First-principles data

Within HSE06, the chlorine–nitrogen complex (Cl_O–N_O) in monoclinic zirconia (remark: the host may rearrange around Cl_O–N_O(+2)) is found to have a complex binding energy for Cl_O^{+} + N_O^{+} ⇌ (Cl_O–N_O)^{2+} (> 0 is attractive) of 0.47 eV.
Within HSE06, the beryllium–lithium complex (Be_Ga–Li_Ga) in gallium nitride is found to have a complex binding energy for Be_Ga^{-} + Li_Ga^{-} ⇌ (Be_Ga–Li_Ga)^{2-} (> 0 is attractive) of -0.03 eV and a complex binding energy for Be_Ga^{-} + Li_Ga^{2-} ⇌ (Be_Ga–Li_Ga)^{3-} (> 0 is attractive) of -0.91 eV.
Within HSE06, the boron–fluorine complex (B_C–F_C) in 4H-silicon carbide (space group P63mc) is found to have a complex binding energy for B_C^{-} + F_C^{3+} ⇌ (B_C–F_C)^{2+} (> 0 is attractive) of 1.59 eV and a complex binding energy for B_C^{-} + F_C^{+} ⇌ (B_C–F_C)^{0} (> 0 is attractive) of 0.90 eV.
Within r²SCAN, the carbon–copper complex (C_Si–Cu_i) in alpha-quartz silica (space group P3221) (remark: the host may rearrange around C_Si–Cu_i(-1); C_Si–Cu_i can rearrange into a lower defect; the host may rearrange around Cu_i(-1)) is found to have a complex binding energy for C_Si^{0} + Cu_i^{-} ⇌ (C_Si–Cu_i)^{-} (> 0 is attractive) of 2.08 eV.